Calculated properties

cubic In2O3, Cr_{In} defect, charge +2, spin 1/2, on the In site with 6 O at a mean 2.19 Å, about C2 symmetry, nucleus: O with 1 Cr at 1.73 Å and 2 In at 2.38 to 2.49 Å, 1.73 Å from the atom with the most spin, mean of 2 alike; PBEsol on HSE06 geometries; isotropic hyperfine interaction with the oxygen-17 nucleus 2.13 MHz; axial component of the ¹⁷O hyperfine tensor, (A∥ − A_iso)/2 -4.78 MHz; eQV_zz/h at the ¹⁷O nucleus -2.63 MHz; site spin magnetisation (Voronoi-cell integration) -0.041 electrons
an extra Sr atom in organosilicate glass (SiCOH) with one methyl group to three Si, charge +1, Fermi level at mid-gap, mean over cells' lowest sites; r2SCAN+rVV10 on r2SCAN geometries (remark: not checked against measurements; the glass is a bond-switching model); E_sol (ref. bulk Sr) -0.81 eV; formation energy with μ_Sr set to the energy of an isolated Sr atom -2.79 eV